First-principles data

Ge7Si3 (R3m), +2.4% biaxial strain in the (11-20) plane by Tersoff (force field) (remark: without LO-TO splitting) -> top optical phonon 468 cm⁻¹
SiGeCl4 (Pmn2_1), under biaxial strain of +1% in the (100) plane by rVV10 (remark: without LO-TO splitting) -> top optical phonon 571 cm⁻¹
chalcopyrite copper aluminum ditelluride, +3% biaxial strain parallel to (100), zero out-of-plane strain by HSE06 (remark: without LO-TO splitting) -> top optical phonon 306 cm⁻¹
sodium lead mercury chloride (Na2PbHgCl6) (R3), [1-100] axis strained uniaxially by -0.75% by r2SCAN (remark: without LO-TO splitting) -> top optical phonon 240 cm⁻¹